Calculations on Cs₂Li₂GeO₄ (P-1) (300 K) with r2SCAN meta-GGA yield a cubic-to-harmonic force ratio in percent at classical thermal displacements of 20, a four-phonon percentage of the total scattering rate of heat-carrying phonons of 12 and a percentage of κ_lat carried by phonon coherences of 23.
With r2SCAN meta-GGA, we obtain for SmB3O6 (C2/c) a vibrational frequency with the highest IR intensity of 1424 cm⁻¹, an absolute infrared intensity of the most intense band of 2400 km/mol, a summed IR intensity ΣI_IR of 9965 km/mol and a frequency of the highest polar LO mode of 1577 cm⁻¹.
Calculations on SmMoO₄F (P2₁/c) (300 K) with r2SCAN meta-GGA yield a median mean free path of heat-carrying phonons of 25 nm, a median vg of heat-carrying phonons of 2.3 km s⁻¹ and a τ_median of heat-conducting phonons of 7.9 ps.
Calculations on FeSi2 (P4/mmm) with r2SCAN meta-GGA yield a u_rms,∥c(Fe, 298 K) of 0.064 Å, an rms vibrational amplitude of iron in a direction perpendicular to c at 298 K of 0.055 Å, a u_rms,∥c(Si, 298 K) of 0.055 Å and an rms vibrational amplitude of silicon in a direction perpendicular to c at 298 K of 0.066 Å.
Calculations on mobile holes (h⁺) in Ba₆Mg₇H₂₆ (Immm) with HSE06 + SOC yield a Seebeck coefficient S at T = 300 K and doping concentration 1e+18 cm⁻³ of 627 μV K⁻¹, a Seebeck coefficient S at T = 300 K and doping concentration 1e+19 cm⁻³ of 429 μV K⁻¹, a Seebeck coefficient S at T = 300 K and doping concentration 1e+20 cm⁻³ of 232 μV K⁻¹ and a Seebeck coefficient S at T = 300 K and doping concentration 1e+21 cm⁻³ of 38 μV K⁻¹.
With r2SCAN+rVV10, we obtain for Cs₂AgNbSe₄ (Fddd) (300 K) a frequency at 50% cumulative lattice thermal conductivity of 22 cm⁻¹ and a frequency at 90% cumulative lattice thermal conductivity of 88 cm⁻¹.
With r2SCAN meta-GGA, we obtain for Pd3S (Cmcm) a plasma frequency along the a axis of 3.6 eV, a Drude plasma frequency along b of 2.1 eV and a c-axis plasma frequency of 2.4 eV.
Calculations on BiFeIn₂O₆ (R3) with r2SCAN+U yield a max. phonon frequency of 599 cm⁻¹, a zone-center wavenumber νLO of the highest longitudinal mode of 598 cm⁻¹, a phonon band centre of 297 cm⁻¹, a Debye temperature from the mean lattice vibrational frequency of 570 K, a largest gap in the phonon spectrum of 10 cm⁻¹ and a zero-point energy (ZPE) of 55.3 meV atom⁻¹.
With r2SCAN meta-GGA, we obtain for MgZnO₂ (R-3m) an electron polaron coupling constant α of 1.55, a polaron binding energy for electrons of 117 meV, an effective mass of the electron polaron of 0.40 mₑ, a hole Fröhlich coupling constant of 3.87, a binding energy of the hole polaron of 302 meV and a hole-polaron mass m_pol of 6.0 mₑ.
With r2SCAN meta-GGA, we obtain for Lu₂GeO₅ (P2₁/c) an electronic contribution to the dielectric constant of 3.68, a lattice contribution to the permittivity ε_latt of 8.26, a refr. index of 1.92, an optical anisotropy Δn of 0.056, a normal-incidence reflectance below the band gap of 0.099 and a high-frequency polarizability α∞ of 11.6 Å³ per formula unit.
Calculations on Cu₃PSe₃S (Cm) with HSE06 + SOC yield an intrinsic σ/τ at 600 K of 9.6e-05 ×10¹⁸ per Ω m s and an intrinsic σ/τ at 900 K of 0.0074 ×10¹⁸ per Ω m s.
With r2SCAN and HSE06, we obtain for Cu₂MnSiSe₄ (Pmn2₁) a maximum longitudinal piezoelectric coefficient e33* of 0.17 C/m2, a largest longitudinal piezoelectric modulus d of 2.4 pC/N, a highest piezoelectric d constant for shear deformation of 3.1 pC/N, a hydrostatic d coefficient magnitude of 0.3 pC/N, a maximum longitudinal piezoelectric voltage coefficient of 29.7 mV m/N and a maximum thickness-mode electromechanical coupling coefficient k_t² of 0.3 %.